gas-phase dissociative ionization e⁻ + NHSiMe3 → SiMe3 + NH⁺ + 2 e⁻, parent molecule: trimethylsilylaminyl radical
functional: CCSD(T)//ωB97X-D3(BJ)
remark: not checked against measurements; a ground state's spin is unsure; spin-contaminated
thermochemical threshold at 0 K: 17.38 eV

gas-phase dissociative electron attachment e⁻ + InMe(OSiMe3) → InMe + OSiMe3⁻
functional: ωB97M-V//ωB97X-D3(BJ)
remark: not checked against measurements
thermochemical threshold at 0 K: -0.25 eV

gas-phase ion-pair dissociation e⁻ + NbO(NH<sub>2</sub>)<sub>2</sub> → Nb(NH<sub>2</sub>)<sub>2</sub>⁺ + O⁻ + e⁻
functional: r²SCAN-D4//ωB97X-D3(BJ)
remark: not checked against measurements
thermochemical threshold at 0 K: 12.69 eV

dissociative electron attachment to gas-phase GeH<sub>2</sub>(NH<sub>3</sub>) yielding H⁻ and GeH(NH<sub>3</sub>)
functional: PBE0-D3(BJ)//ωB97X-D3(BJ)
remark: not checked against measurements
thermochemical threshold at 0 K: 2.31 eV

gas-phase ion-pair dissociation e⁻ + SiH(NCO) → Si(NCO)⁺ + H⁻ + e⁻
functional: ωB97M-V//ωB97X-D3(BJ)
remark: not checked against measurements
thermochemical threshold at 0 K: 9.09 eV

dissociative electron attachment to gas-phase OsOCl<sub>3</sub> yielding O⁻ and OsCl<sub>3</sub>
functional: PBE0-D3(BJ)//ωB97X-D3(BJ)
remark: not checked against measurements
thermochemical threshold at 0 K: 3.68 eV

gas-phase dissociative ionization e⁻ + AlMe2(O2CH) → AlMe2 + O2CH⁺ (rearranged) + 2 e⁻
functional: B2GP-PLYP-D3(BJ)//ωB97X-D3(BJ)
remark: not checked against measurements
thermochemical threshold at 0 K: 13.49 eV

gas-phase dissociative electron attachment e⁻ + i-C3F7OCH3 → i-C3F7 + OCH3⁻, parent molecule: heptafluoroisopropyl methyl ether
functional: ωB97M-V//ωB97X-D3(BJ)
remark: not checked against measurements
thermochemical threshold at 0 K: 2.43 eV